DFT results

At the a mean-field microkinetic model on RPBE//rev-vdW-DF2 (worse than guessing on published processes) level, the MoO$_{2}$Br$_{2}$/Zn(C$_{2}$H$_{5}$)$_{2}$ thermal ALD process for Mo on Mo(110) (doses: 10 Pa for 2 s then 100 Pa for 10 s, with 5 s purges) (remark: this model missed its lab check; saturation is unsure, as dense layers rebuild the surface; no growth of Mo; that may be false, as this functional puts deposition too far uphill) shows a net growth per cycle (GPC) of Mo at 200 °C of 0.00 atoms/nm², a net growth per cycle (GPC) of Mo at 300 °C of 0.00 atoms/nm² and a net growth per cycle (GPC) of Mo at 400 °C of 0.00 atoms/nm².